compound	symmetry	system	measured	theory	remark	result
Al$_{2}$Ga$_{6}$NP$_{7}$	#8	neutral Al interstitial, 48-atom supercell	-	DFT-r2SCAN	-	largest shift of a host atom 0.179 Å
SnPb$_{4}$S$_{5}$	#87	(100) surface, 13.9-Å-thick slab	-	DFT-r2SCAN	-	surface energy 0.31 J/m2
PdIrHf$_{2}$	#12	-	-	SevenNet-0 (machine-learned potential)	-	shear modulus (Hill average) 24.50 GPa; Young's modulus (Hill average) 69.40 GPa; Poisson's ratio (Hill average) 0.416; longitudinal speed of sound in a polycrystal 3.421 km/s; transverse speed of sound in a polycrystal 1.294 km/s; elastic Debye temperature 164.9 K
Al$_{3}$CuFe$_{2}$	-	(110)-cut slab, ~8 Å thick	-	HSE12s	doubtful	work function 4.48 eV
Ag8CuIn3	P3m1	neutral Ag vacancy (site 6 of 8), 48-atom cell, from the pure elements	-	SG4	doubtful: it includes the strain energy of another functional's geometry	formation energy 0.94 eV
rock-salt AgCl	-	(001) surface, 13.6-Å-thick slab	AgCl (Fm-3m): electron affinity 3 eV	DFT-PBEsol	-	electron affinity 4.51 eV
Zn$_{2}$PdCu$_{3}$Ca	#42	-	-	DFT-r2SCAN	-	density 7.334 g/cm³; mean distance to the nearest neighbour 2.538 Å; lattice constant a 5.003 Å; lattice constant b 9.278 Å; lattice constant c 9.129 Å; mean distance from Cu to its 11 nearest neighbours 2.732 Å
SnPb$_{3}$O$_{6}$	#148	-	-	MACE-MPA-0 (machine-learned potential)	-	volume 15.1 Å³/atom